C10H6Cl2N2S2 in P-1, pressurized to 3 GPa by HSE06+D3(BJ) => computed band gap 2.93 eV